Calculated properties

| formula | case | method | remark | reaction energy for filling the oxygen vacancy with ½N2 (charge state 0 → -1, Fermi level at the CBM, negative if favorable) [eV] | reaction energy for filling the oxygen vacancy with ½N2 (charge state +2 → -1, Fermi level at the CBM, negative if favorable) [eV] |
|---|---|---|---|---|---|
| N on O's site in amorphous In-Ga oxide (In:Ga = 2:1) | at an O site originally bonded to Ga at 1.92 Å, Ga at 1.93 Å, In at 2.12 Å, In at 2.17 Å | DFT-r2SCAN | a learned potential made the glass; not checked against measurements, and a related check on crystals missed; one site in one model | -0.20 | 0.68 |
| N on O's site in amorphous InGaZnO4 (cooled at 3 K/ps) | at an O site originally bonded to Zn at 1.97 Å, In at 2.10 Å, In at 2.27 Å, In at 2.45 Å | DD-PBE0 | a learned potential made the glass; not checked against measurements, and a related check on crystals missed; one site in one model | 0.06 | -0.66 |